Simulation summary

cubic PdAg3 (space group Pm-3m)
functional: r2SCAN
modulus of rigidity (G): 33.3 GPa
Young's modulus: 91.5 GPa
transverse contraction ratio: 0.37
crystal density: 10.8 g cm⁻³
modulus of hydrostatic compression: 121 GPa
universal elastic anisotropy (AU): 1.4

Ba7In2Se6F8 (space group C2/m)
functional: r2SCAN
modulus of rigidity (G): 19.9 GPa
Young's modulus: 51.5 GPa
transverse contraction ratio: 0.30
crystal density: 5.41 g cm⁻³
modulus of hydrostatic compression: 41.5 GPa
universal elastic anisotropy (AU): 0.92

Er3CuGeS7 (space group P63)
functional: r2SCAN
modulus of rigidity (G): 33.9 GPa
Young's modulus: 87.2 GPa
transverse contraction ratio: 0.29
crystal density: 5.96 g cm⁻³
modulus of hydrostatic compression: 64.4 GPa
universal elastic anisotropy (AU): 1.3
lab value: density = 6.0248 g/cm³ (hexagonal, calculated from X-ray cell)

orthorhombic SrCa2Zn4 (space group Immm)
functional: r2SCAN
modulus of rigidity (G): 11.6 GPa
Young's modulus: 31.3 GPa
transverse contraction ratio: 0.35
crystal density: 3.96 g cm⁻³
modulus of hydrostatic compression: 33.4 GPa
universal elastic anisotropy (AU): 1.9

tetragonal La2CoPt3As4 (space group P-4m2)
functional: r2SCAN
modulus of rigidity (G): 49.8 GPa
Young's modulus: 132 GPa
transverse contraction ratio: 0.33
crystal density: 10.5 g cm⁻³
modulus of hydrostatic compression: 127 GPa
universal elastic anisotropy (AU): 0.14

tetragonal HfTaMn2Ir2Al2 (space group P-4m2)
functional: r2SCAN
modulus of rigidity (G): 63.0 GPa
Young's modulus: 169 GPa
transverse contraction ratio: 0.34
crystal density: 12.3 g cm⁻³
modulus of hydrostatic compression: 176 GPa
universal elastic anisotropy (AU): 3.3

double perovskite Sr2MnTeO6 (space group P2_1/c)
functional: r2SCAN+U
modulus of rigidity (G): 62.6 GPa
Young's modulus: 162 GPa
transverse contraction ratio: 0.30
crystal density: 5.78 g cm⁻³
modulus of hydrostatic compression: 134 GPa
universal elastic anisotropy (AU): 0.13

C7H14BiNO2S2 (space group P21)
functional: r2SCAN+rVV10
modulus of rigidity (G): 6.7 GPa
Young's modulus: 17.2 GPa
transverse contraction ratio: 0.29
crystal density: 2.55 g cm⁻³
modulus of hydrostatic compression: 13.2 GPa
universal elastic anisotropy (AU): 0.90

triclinic NbV3(PO4)6 (space group P1)
functional: r2SCAN+U
modulus of rigidity (G): 41.9 GPa
Young's modulus: 101 GPa
transverse contraction ratio: 0.21
crystal density: 3.03 g cm⁻³
modulus of hydrostatic compression: 56.9 GPa
universal elastic anisotropy (AU): 1.5

orthorhombic Cu2GaF6 (space group Pnnm)
functional: r2SCAN
modulus of rigidity (G): 18.5 GPa
Young's modulus: 49.1 GPa
transverse contraction ratio: 0.33
crystal density: 4.55 g cm⁻³
modulus of hydrostatic compression: 39.5 GPa
universal elastic anisotropy (AU): 1.4

monoclinic YMg5Ag6 (space group P2/m)
functional: r2SCAN
modulus of rigidity (G): 25.8 GPa
Young's modulus: 69.0 GPa
transverse contraction ratio: 0.33
crystal density: 6.18 g cm⁻³
modulus of hydrostatic compression: 69.2 GPa
universal elastic anisotropy (AU): 1.6

cubic Ba2ZrRuO6 (space group Fm-3m)
functional: r2SCAN
modulus of rigidity (G): 91.3 GPa
Young's modulus: 233 GPa
transverse contraction ratio: 0.28
crystal density: 6.79 g cm⁻³
modulus of hydrostatic compression: 173 GPa
universal elastic anisotropy (AU): 0.12

Ta4Nb5In (space group P4/mmm)
functional: r2SCAN
modulus of rigidity (G): 49.0 GPa
Young's modulus: 134 GPa
transverse contraction ratio: 0.37
crystal density: 11.8 g cm⁻³
modulus of hydrostatic compression: 174 GPa
universal elastic anisotropy (AU): 0.20

cubic Rb2ZnF6 (space group Fm-3m)
functional: r2SCAN
modulus of rigidity (G): 9.6 GPa
Young's modulus: 24.9 GPa
transverse contraction ratio: 0.30
crystal density: 3.83 g cm⁻³
modulus of hydrostatic compression: 20.8 GPa
universal elastic anisotropy (AU): 0.00

monoclinic Y2CuSi (space group P2_1/m)
functional: r2SCAN
modulus of rigidity (G): 45.9 GPa
Young's modulus: 116 GPa
transverse contraction ratio: 0.26
crystal density: 5.08 g cm⁻³
modulus of hydrostatic compression: 78.9 GPa
universal elastic anisotropy (AU): 0.40

cubic ordered InAs0.25P0.75 (space group P-43m)
functional: r2SCAN+rVV10
modulus of rigidity (G): 32.4 GPa
Young's modulus: 83.9 GPa
transverse contraction ratio: 0.29
crystal density: 4.98 g cm⁻³
modulus of hydrostatic compression: 67.9 GPa
universal elastic anisotropy (AU): 0.68